{"compound": "C replacing O, plus added H, near the interface of an amorphous SiO2 layer on amorphous InGaZnO4", "system": "at a depth of 2.5 Å in amorphous InGaZnO4 from interface 2", "method": "r2SCAN", "remark": "one site in one model; the passivant doesn't stay bonded at the defect; this method missed its lab check", "O–H bond length in charge state +7 [Å]": 1.021, "O-H stretch harmonic vibrational frequency in the +7 charge state [1/cm]": 2652, "harmonic O-D bond-stretching wavenumber, charge state q = +7 [1/cm]": 1931, "anharmonic O-D LVM wavenumber, q = +7 [1/cm]": 1606}